Computed values

Within DFT-PBEsol, C40 CrSi2(11-21) in #180 (no spin) is found to have a γ_surf of 2.26 J m-2.